Calculated properties

Q: What does HSE06 give for interstitial S in α-AgSbS2 in C2/c (remark: further charges may be stable)?
A: The transition level ε(+2/0) measured from the VBM is 0.24 eV, the transition level ε(+2/0) measured down from the CBM is 1.88 eV, the transition level ε(0/-2) measured from the VBM is 1.60 eV and the transition level ε(0/-2) measured down from the CBM is 0.52 eV.

Q: What does HSE06 give for the (11-20) surface of Er3CuSiS7 in P63 (ending in Er over ErS, from the bulk band edges) (remark: 4f levels left out)?
A: The VBM depth below vacuum is 5.07 eV.

Task: estimate the HSE06 result for Sn on Hf's site next to Sr on Hf's site in monoclinic HfO2 in P21/c (remark: some electrons of Sn_Hf–Sr_Hf(-4) may be the host's own).
Answer: metastable transition level ε(-3/-4) measured from the VBM 4.60 eV and metastable transition level ε(-3/-4) measured down from the CBM 1.08 eV

Q: What does r2SCAN give for Th2Re2Si2C in C2/m?
A: The E_f is -0.66 eV/atom.

Task: estimate the r2SCAN result for the Ga_In–V_O complex in cubic In2O3.
Answer: relative energy of the most stable configuration found at 3.83 Å separation (q = +2, closest pair set to zero) 0.62 eV, relative energy of the most stable configuration found at 4.03 Å separation (q = +2, closest pair set to zero) 0.57 eV, relative energy of the most stable configuration found at 4.28 Å separation (q = +2, closest pair set to zero) 0.58 eV, relative energy of the most stable configuration found at 4.3 Å separation (q = +2, closest pair set to zero) 0.55 eV, relative energy of the most stable configuration found at 4.31 Å separation (q = +2, closest pair set to zero) 0.61 eV and relative energy of the most stable configuration found at 4.34 Å separation (q = +2, closest pair set to zero) 0.56 eV

Q: What does HSE06 give for the (110) facet of γ-Bi2MoO6 (O termination above BiO2, from the bulk band edges)?
A: The E_vac − E_CBM is 3.79 eV.

Q: What does r²SCAN with HSE06 band edges give for interstitial H in IrP2 in P21/c (remark: further charges may be stable)?
A: The transition level ε(+1/-1) measured from the VBM is 1.06 eV and the transition level ε(+1/-1) measured down from the CBM is 0.10 eV.

Task: estimate the r²SCAN with HSE06 band edges result for F on O's site in SrCu2O4 in I41/a.
Answer: number of unpaired electrons in the +1 charge state 0.00 and number of unpaired electrons in the 0 charge state 1

Task: estimate the r²SCAN with HSE06 band edges result for Zr_Sc in ScAlTeO6 in P-31c (in the growth environment that most promotes this defect).
Answer: formation energy in the +1 charge state with the Fermi level at the valence band maximum -2.43 eV and formation energy in the -1 charge state with the Fermi level at the valence band maximum 5.97 eV

Q: What does r²SCAN with HSE06 band edges give for C on Sb's site in Ga2SbP in I-42d (in the growth that favours it most)?
A: The formation energy in the 0 charge state with the Fermi level at the valence band maximum is 2.69 eV and the formation energy in the -1 charge state with the Fermi level at the valence band maximum is 2.72 eV.

Task: estimate the r²SCAN with HSE06 band edges result for Er_Ca in wollastonite-1A (CaSiO3) (2i site at (0.03, 0.25, 0.01), under the growth conditions most favorable for the defect).
Answer: formation energy with the Fermi level at midgap -0.75 eV

Task: estimate the r2SCAN result for the (110) facet of Ca2PdO4 in Pbam (Ca termination above O and O, from the bulk band edges).
Answer: VBM depth below vacuum 3.62 eV